Calculated properties

- Si (space group Fd-3m), S_i at the 90° Shockley partial, Burgers vector 1/6⟨112⟩, line along ⟨110⟩, glide plane (111), core structure: glide set, with the double-period reconstruction, one defect per 15.4 Å of line: HSE06 on r2SCAN geometries (remark: the same calculation in r2SCAN missed its lab check) defect–dislocation interaction energy, attraction counted as positive, Fermi energy 0.09 eV above the valence band edge 1.87 eV, defect–dislocation interaction energy, attraction counted as positive, Fermi energy 0.97 eV above the valence band edge 1.87 eV